Computed values

Task: estimate the r²SCAN+rVV10 result for the Heusler Ni2NbGa(311) surface (spin polarization neglected).
Answer: γ_surf 2.53 J/m2

Task: estimate the r²SCAN+rVV10 result for BiInTe (space group P-3m1).
Answer: G 13 GPa and Young's modulus of elasticity 33 GPa

Q: What does r²SCAN give for the tetragonal SrZr3N4(100) surface (space group I4/mmm, tetragonal) (remark: on (100), C next to Zr, H to N, Sr and Zr)?
A: The r²SCAN barrier height ΔE‡ for dissociating adsorbed CH4 is 0.82 eV, the energy barrier for dissociating gaseous CH4 on the surface (r²SCAN) is 0.696 eV and the r2SCAN TS energy for CH4 dissociation relative to the gas-phase molecule and clean surface is 0.70 eV.

Q: What does r²SCAN give for monoclinic La6BiSe3 (space group P2_1/m, monoclinic) (remark: the magnetic order is undecided)?
A: The largest atom-resolved magnetic moment is 0.19 μB, the net magnetization is 0.05 T, the absolute spin polarisation at the Fermi level is 22 % and the FM stabilisation energy against the most favourable competing order is -1 meV per magnetic atom.

Task: estimate the r²SCAN result for kingstonite (Rh3S4).
Answer: crystal density 6.48 g/cm3, decomposition energy (negative if stable) -9 meV atom⁻¹, E_coh per atom 4.64 eV atom⁻¹ and DOS at E_F 0.21 per eV per atom

Q: What does r²SCAN+rVV10 give for NaBi3Se5 (space group C2/m)?
A: The E_form is -0.61 eV atom⁻¹.

Q: What does PBEsol give for monoclinic Zr3NbC4 (space group C2/m, monoclinic)?
A: The crystal density is 7.03 g/cm3, the decomposition energy (negative if stable) is -1 meV atom⁻¹ and the DOS at E_F is 0.24 per eV per atom.

Q: What does r²SCAN+U give for orthorhombic CaMnSnO4 (space group Pmc2_1, orthorhombic)?
A: The net spin moment is 0.00 μB per atom.

Q: What does r²SCAN give for tetragonal Y4TiN4 (space group I4/m, tetragonal)?
A: The G is 92 GPa and the Young's modulus of elasticity is 226 GPa.

Task: estimate the r²SCAN result for orthorhombic ZrB (space group Cmcm, orthorhombic).
Answer: E_form -0.73 eV atom⁻¹

Task: estimate the r²SCAN+D3 result for CdI2-type SiS2 (space group P-3m1) (orbitals: S Si).
Answer: S p-projected share of the lowest unoccupied states of the isolated monolayer 39 %, Si s-orbital character of the CBM in the freestanding monolayer 43 % and Si p-projected share of the lowest unoccupied states of the isolated monolayer 0.00 %

Task: estimate the r²SCAN result for the cubic Sc2OsCd(111) surface (space group Fm-3m, cubic).
Answer: γ_surf 1.52 J/m2

Q: What does r²SCAN+rVV10 give for the tetragonal Sc3ZrO(100) surface (space group P4/mmm, tetragonal)?
A: The γ_surf is 1.35 J/m2.

Task: estimate the r²SCAN result for trigonal Co2Al3 (space group P-3m1, trigonal).
Answer: G 89 GPa and Young's modulus of elasticity 217 GPa

Task: estimate the r²SCAN+rVV10 result for P4O6 (space group I-43m).
Answer: net spin moment 0.00 μB per atom

Task: estimate the r²SCAN, against HSE06's band edges result for Ho on the Hf site (Ho_Hf) in tetragonal Sr2HfO4 (space group P4_2/ncm, tetragonal).
Answer: acceptor ionization energy 1.21 eV, depth ΔE of the deepest defect level from the closer of E_c and E_v 1.21 eV, defect-related photoluminescence (PL) peak energy 3.15 eV and classical capture barrier 2.34 eV